Calculated properties

According to r²SCAN, Br substituting for S in Pt2AgS4 (space group I41/amd) (1 in 16) has a unit cell dimension a of 7.262 Å, a length of lattice vector c of 10.44 Å, a ⟨d⟩ from the doped site to its 4 NNs of 2.817 Å and a change in average atomic volume of 1.554 %. According to r²SCAN, Ca2La4As3N2 (space group I4/mmm) has a unit cell dimension a of 4.864 Å and a length of lattice vector c of 24.14 Å.